DD-r2SCANH predicts that KNaSrCaBr₆ (space group R3) has a calculated band gap of 7.42 eV.